Calculated properties

Q: What does TM give for Cd<sub>3</sub>Mg<sub>2</sub>S<sub>4</sub>Te in #160?
A: The computed E<sub>g</sub> (direct) is 0.730 eV.

Q: What does r2SCAN0 give for Be<sub>2</sub>CdHgSe<sub>4</sub> in #82?
A: The computed E<sub>g</sub> (direct) is 3.173 eV.

Q: What does BEEF-vdW give for RbKAuSb in #11?
A: The computed E<sub>g</sub> (direct) is 1.120 eV.

Task: estimate the HSE result for pyrite-type PtN<sub>2</sub> (-1.5% uniaxial strain along [001]).
Answer: computed E<sub>g</sub> (direct) 2.629 eV

Task: estimate the HSE result for In2GaAlSb3As in P1 (-2% biaxial strain in the (001) plane).
Answer: computed E<sub>g</sub> (direct) 0.894 eV, total energy per atom referenced to zero strain 6.603 meV atom⁻¹ and direction-averaged in-plane stress σ<sub>ip</sub> (positive for tension) -1.831 GPa

Task: estimate the TASK result for Rb<sub>2</sub>LiGaF<sub>6</sub> in #225.
Answer: computed E<sub>g</sub> (direct) 9.155 eV

Task: estimate the HSE result for InAlPAs in P3m1 (-4.5% uniaxial strain along [1-100], other dimensions held).
Answer: computed E<sub>g</sub> (direct) 2.085 eV

Q: What does HSE give for CsSn2F5 in I4/mmm?
A: The computed E<sub>g</sub> (direct) is 4.016 eV.